Calculated properties

Formula & Symmetry & System & Method & Remark & Result \\
\hline
low-density amorphous InGaZnO4 (5.24 g/cm³) & - & Ga atom (neighbours O at 1.84, 1.87, 1.88 and 1.94 Å; nearest metal Zn at 3.05 Å; 3.89 Å from the defect) at an O vacancy (charge +1; the missing O was bonded to 2 Ga and 1 Zn; nearest metals Ga at 1.8 Å, Ga at 1.8 Å, Zn at 2.1 Å, Zn at 2.9 Å and Zn at 3.6 Å) & DFT-r2SCAN & a learned potential made the glass; the structure isn't a minimum in HSE06; this form is never the stable one in HSE06 & net s spin on the atom (in its PAW sphere) 0.005 electrons; net p spin on the atom (in its PAW sphere) 0.004 electrons; net d spin on the atom (in its PAW sphere) 0.001 electrons \\
gallium zinc oxide (amorphous, 1 Ga per 2 Zn) & - & Ga atom (bonded to 5 O; to 4 O without the defect; 3.68 Å from the defect) at interstitial H (charge -1; as H on metal; nearest metals Ga at 1.6 Å, Zn at 1.8 Å, Zn at 2.8 Å, Ga at 2.9 Å and Ga at 2.9 Å) & LAK on r2SCAN geometries & such values missed their lab check; a learned potential made the glass; usually not the lowest form at this charge & quadrupole coupling C_Q of ⁷¹Ga 15.6 MHz \\
Ge(110) with a single hydrogen atom chemisorbed on each first-layer germanium atom & - & etch step (*Ge)(*GeH)2GeH + NH3(g) → (*Ge)(*GeH)GeH(NH2) + *GeH2 (NH3 breaking the Ge-Ge chain bond), A_cell = 1.36 nm² & r2SCAN+rVV10 & this method missed its lab check on barriers & activation barrier (from the adsorbed state) 1.89 eV; transition-state energy (relative to the separated reactants) 1.72 eV; reverse barrier 0.53 eV; overall barrier (largest rise from any state to a later one) 1.89 eV \\
interstitial O near the interface of amorphous HfO2 on amorphous InGaZn4O7 & - & 4.3 Å into the amorphous HfO2 from interface 1, bonded to 2 Hf + 1 O at charge +2, bonded to 3 Hf at charge -2 & DFT-HSE06 & one site in one model; one charge is only metastable; the glass itself may hold the carrier; not converged with the cell's size; this method missed its lab check & transition level above valence band of amorphous InGaZn4O7 (0/-1) 2.57 eV; transition level below conduction band of amorphous InGaZn4O7 (0/-1) -0.10 eV; transition level above valence band of amorphous HfO2 (0/-1) 2.40 eV; transition level below conduction band of amorphous HfO2 (0/-1) 3.16 eV \\
gallium zinc oxide (amorphous, 2 Ga per 1 Zn) & - & O atom (bonded to 2 Ga and 1 Zn; 2.96 Å from the defect) at an O vacancy holding one H (charge +1; as H on metal; the missing O was bonded to 2 Ga and 1 Zn; nearest metals Ga at 1.8 Å, Zn at 2.0 Å, Ga at 2.5 Å, Zn at 3.1 Å and Ga at 3.3 Å) & LAK on r2SCAN geometries & such values missed their lab check; a learned potential made the glass; the sign means little, as η is near 1 & quadrupole coupling C_Q of ¹⁷O 4.66 MHz \\
Cd at the Σ9 (221)[1-10] symmetric tilt grain boundary in fcc Al & - & one solute atom per 0.96 nm² & DFT-r2SCAN & not checked against measurements & free-surface segregation energy from a substitutional site in bulk Al (negative if bound) (solute left where the cleavage finds it) -0.67 eV \\
beta-Si3N4 & P63/m & vacancy of Si, net spin 1 μB at charge -3 and 0 μB at charge -4 & DD-r2SCAN & an unsure charge correction; such values missed their lab check & vertical emission energy if radiative (electron capture at charge -3) 2.05 eV; vertical photoionization energy (electron release from charge -4) 3.84 eV; vertical emission energy if radiative (hole capture at charge -4) 3.11 eV; vertical photoionization energy (hole release from charge -3) 4.90 eV \\
TiSi2 & Fddd & shear displacement of 1/2[1-10] across the (001) slip plane, interplanar spacing at the slip plane 2.13 Å, lattice parameters b < a < c & LDA on r2SCAN geometries & not checked against measurements & unstable stacking fault energy (relaxed only along the normal) 1491 mJ/m² \\